Simulation summary

At the PET-OMat-S (machine-learned potential) level, YZrPt4Al2 (P-6m2, #187) shows a formation energy from the elements of -1.16 eV/atom.
According to PET-OMat-S (machine-learned potential), Ga4P2AsSb (P3m1, #156) has a formation energy from the elements of -0.27 eV/atom.
At the vdW-DF-C09 level, V6Mo3MnCr2 (Cmmm, #65) (remark: doubtful: it includes the strain energy of another functional's geometry) shows a formation energy from the elements of -0.12 eV/atom.
At the vdW-DF2 level, V2W2C3 (Imm2, #44) (remark: doubtful: it includes the strain energy of another functional's geometry) shows a formation energy from the elements of -0.16 eV/atom.
At the MACE-MPA-0+D3(BJ) (machine-learned potential) level, NaTaOCl4 (C2, #5) shows a formation energy from the elements of -1.96 eV/atom.
According to PET-OMAD-S (machine-learned potential), Sc2ZnSb (Amm2, #38) has a formation energy from the elements of -0.64 eV/atom.
At the RPA@PBEsol level, ZrAgAu (I4mm, #107) (remark: doubtful: it includes the strain energy of another functional's geometry) shows a formation energy from the elements of -0.37 eV/atom.
According to HSE06, WZn7 (Fm-3m, #225) (remark: doubtful: it includes the strain energy of another functional's geometry) has a formation energy from the elements of 0.09 eV/atom.
At the PET-OMat-S (machine-learned potential) level, BaYPd2P2 (P-3m1, #164) shows a formation energy from the elements of -1.14 eV/atom.
According to PBEsol, Hg4S3Te (Amm2, #38) has a formation energy from the elements of -0.16 eV/atom.
According to SCAN+rVV10, Ge2Bi2Te3Se3 (Cm, #8) has a formation energy from the elements of -0.19 eV/atom.
At the PBEsol+D3 level, K5AuO2Te (P4/mmm) shows a formation energy from the elements of -1.05 eV/atom.